{"formula": "AlI₃* → AlI₂* + I* on Al/Ni-terminated NiAl(110) with 3.0 EtCp/nm² preadsorbed", "case": "supercell area of 1.64 nm²", "xc": "harmonic transition-state theory on r2SCAN+rVV10//rev-vdW-DF2", "remark": "the same calculation in rev-vdW-DF2 missed its lab check on clean surfaces' barriers; the saddle has no imaginary mode on a rigid slab; any barrier to entering the layer is left out; may be too fast, as any rise to the separated fragments isn't counted", "log10(reaction probability per collision from the gas) at 300 °C, site blocking by the layer ignored": -0.7}
{"formula": "V_O near the a-HfO₂/a-Al₂O₃ interface", "case": "5.5 Å from interface 1 in a-HfO₂, coordinated by 3 Hf", "xc": "HSE06", "remark": "one site in one model; a metastable level; the glass itself may hold the carrier; not converged with the cell's size; a lower structure may be missing; this method missed its lab check; includes rebonding", "vertical trap level E_T − E_V(a-HfO₂) for charge +1 → +2 [eV]": 3.51, "Franck-Condon relaxation energy in charge state +2 after the vertical transition from +1 [eV]": 1.14, "total mass-weighted displacement, +2/+1 [amu^½ Å]": 5.4}